Ti2Co3Cu (R-3m)
functional: SevenNet-l3i5 (machine-learned potential)
bulk modulus: 187 GPa

Ba₂IrO₆Zn (Fm-3m, cubic)
functional: MACE-MPA-0 (machine-learned potential)
remark: not the ground state
bulk modulus: 114 GPa

HfO₄W (I4₁md, tetragonal)
functional: DFT-PBEsol
bulk modulus: 254 GPa

Ni8LiCu3 (P-3m1)
functional: PET-OMat-S (machine-learned potential)
bulk modulus: 167 GPa